First-principles data

r2SCAN gives a defect pair of Zr on the Al site and B on the Al site in wurtzite aluminum nitride (P6₃mc, hexagonal) (charge +1, atom: N with 1 B at 1.68 Å, 2 Al at 1.94 to 1.95 Å and 1 Zr at 2.07 Å, 1.7 Å from the defect) a ground-state Bader charge of N of -2.12 e and a Bader charge difference Δq of N (defective minus pristine crystal) of 0.28 e. r2SCAN gives N bound to the O vacancy in iridium oxide (P4₂/mnm, tetragonal) (N coordinated by 3 Ir and 1 O) a N Bader charge of -0.73 e and a QTAIM atomic basin volume of N of 9.7 Å³. r2SCAN on r2SCAN+rVV10 geometries gives an N atom (bonded to 2 C and Ta, and to Al of the surface; N-C 1.48 to 1.49 Å, N-Ta 2.44 Å, N-surface Al 1.94 Å) of intact adsorbed Ta(NMe2)5 on bare α-Al2O3(0001) (coverage 0.73 per nm²) (remark: partly dissociated, with a bond stretched by over 18%; at best metastable, as a reacted form is lower) a ground-state Bader charge of N of -1.38 e, a Bader charge on N in the core-hole state, including the charge of the hole of -1.26 e and a screening electrons gained by the adsorbate with the core hole (Bader count, which overstates charge transfer) of 0.13. r2SCAN on r2SCAN+rVV10 geometries predicts that an N atom (in C8H24N4Ta; bonded to 2 C and Ta; one of 4 alike) of the adsorbed product of the step O-H* + Ta(NMe2)5 → O-Ta(NMe2)4* + HNMe2 on hydroxylated β-Ga₂O₃(010) surface with 5.8 terminal and 5.8 bridging OH groups per nm² (0.73 nm⁻² coverage) (remark: the product may have lower forms) has a ground-state Bader charge of N of -1.27 e, a Bader charge on N in the core-hole state, including the charge of the hole of -1.20 e, a screening electrons gained by the adsorbate with the core hole (Bader count, which overstates charge transfer) of 0.13 and a CLS_max − CLS_min for N 1s over like atoms (initial state) of 0.44 eV. r2SCAN gives Sc on Ga's site next to interstitial N in wurtzite GaN (P63mc) (charge -1) a q_Bader(N) for one atom 1.0 Å from the defect center of -1.13 e, a q_Bader(N) for one atom 1.5 Å from the defect center of -1.14 e, a q_Bader(N) for one atom 2.3 Å from the defect center of -1.67 e, a q_Bader(Ga) for one atom 2.4 Å from the defect center of 1.67 e, a q_Bader(N) for one atom 2.5 Å from the defect center of -1.67 e and a q_Bader(Ga) for one atom 2.6 Å from the defect center of 1.60 e. r2SCAN on r2SCAN+rVV10 geometries predicts that an N atom (bonded to 2 C and Hf, and to Hf of the surface) of intact adsorbed Hf(NEtMe)4 on hydroxylated (1̄11) facet of m-HfO₂ bearing 2.3 terminal and 2.3 bridging OH groups plus 2.3 adsorbed H₂O per nm² (0.76 nm⁻² coverage) (remark: at best metastable, as a reacted form is lower; a bond of the surface opens) has a ground-state Bader charge of N of -1.26 e, a Bader charge on N in the core-hole state, including the charge of the hole of -1.19 e and a screening electrons gained by the adsorbate with the core hole (Bader count, which overstates charge transfer) of 0.17. r2SCAN gives a defect pair of the H interstitial and a missing B atom in h-boron nitride (P6₃/mmc, hexagonal) (at the measured lattice, charge -2, atom: N with 1 H at 1.06 Å and 2 B at 1.40 to 1.41 Å, 1.1 Å from the defect) a ground-state Bader charge of N of -2.04 e and a Bader charge difference Δq of N (defective minus pristine crystal) of 0.18 e. r2SCAN on r2SCAN+rVV10 geometries gives an N atom (bonded to 2 H and C, and to Ti of the surface) of intact adsorbed MeNH2 on bare C54-TiSi2(001) (coverage 0.64 per nm²) (remark: the thin slab distorts; the surface is metastable, as it has a lower form) a ground-state Bader charge of N of -1.27 e, a Bader charge on N in the core-hole state, including the charge of the hole of -1.31 e and a screening electrons gained by the adsorbate with the core hole (Bader count, which overstates charge transfer) of 0.41. r2SCAN on r2SCAN+rVV10 geometries predicts that an N atom (in H3N2; bonded to 2 H and N, and to In of the surface) of the adsorbed product of the step N2H4 → NHNH2* + H* (N2H4 dissociates at a bond to H) on bare InP (110) substrate (0.68 nm⁻² coverage) (remark: the product may have lower forms) has a ground-state Bader charge of N of -0.88 e, a Bader charge on N in the core-hole state, including the charge of the hole of -1.02 e and a screening electrons gained by the adsorbate with the core hole (Bader count, which overstates charge transfer) of 0.39. r2SCAN on r2SCAN+rVV10 geometries gives a surface N atom (bonded to H and 2 Si; 0.4 Å below the adsorbate-free surface's top heavy atom; one of 3 alike) beside reacted SiMe4 (split into C4H9Si (on Si) and 3 × H (on N)) on bare β-Si₃N₄ (0001) surface (0.67 nm⁻² coverage) (remark: the surface is metastable, as it has a lower form; other products may be lower) a ground-state Bader charge of N of -1.97 e and a Bader charge on N in the core-hole state, including the charge of the hole of -1.55 e.